First-principles data

Formula & Space group & Case & Functional & Remark & Result \\
\hline
AgInHfS3(110) & Cmcm & 7.0 Å thick film & BLYP & - & calculated E_g^dir 1.153 eV \\
ordered Hf0.75Ti0.25Te2 & - & selenium substituting for tellurium (next to 3 Hf) in a sheet, 1-in-24 replacement & LDA & doubtful & workfunction 5.14 eV \\
In3GaNAs3 & Cm & (010) surface, 4.0 Å film & HSE12s & - & calculated band gap E_g 2.43 eV \\
Mg2Rh5GaB2 & P4/mbm & - & HISS & - & density of states within about 0.4 eV of the Fermi energy 0.200 states/eV per atom \\
Rb2CdZn2O4 & C2/m & - & r²SCAN+D4 & - & calculated band gap E_g 1.71 eV \\
Sr2Pd & Pnma & - & HSE06 & doubtful: it includes the strain energy of another functional's geometry & E_f -0.47 eV per atom \\
Ag2HgSnTe4 & I-42m & neutral tellurium vacancy defect, 32-atom supercell, referenced to the pure elements & PBEsol & - & formation energy 1.12 eV \\
Ta2WCN2 & P1 & oxygen substituting for nitrogen (site 2 of 2), 1-in-12 replacement & HISS & - & density of states within about 0.4 eV of the Fermi energy 0.134 states/eV per atom \\
BaNiRuGe2 & I-4m2 & - & PBEsol & - & B_0 72 GPa \\
ScMnGe & I4/mmm & (001) surface, 13.4 Å film & HSE06 & - & calculated band gap E_g 0.00 eV \\
RaSr2F6(100) & I4/mmm & 8.4 Å thick film & PBEsol & - & IP 6.48 eV \\
HfZr2Se2Te4 & P1 & As substituting for Te (site 1 of 4), 1 in 16 & rVV10 & - & substitutional energy 0.60 eV \\